Computed values

HSE06 ΔSCF on r²SCAN geometries gives an O atom (neighbours Zn at 1.98 Å (which has 5 O), In at 2.05 Å (4 O), In at 2.13 Å (5 O); 2.74 Å from the defect) at interstitial H (charge -1; as H on metal; nearest metals Zn at 1.7 Å, In at 1.9 Å, Ga at 2.9 Å, In at 3.1 Å and Ga at 3.5 Å) in a-InGaZnO4 cooled at a rate of 270 × 10¹² K/s (remark: not checked against measurements; a learned potential made the glass; usually not the lowest form at this charge; includes a lasting rearrangement of the glass; without the cell's charged background, about 0.2 eV higher per unit of positive charge) a ΔE_B(O 1s) with respect to the pristine-film O average of -1.11 eV.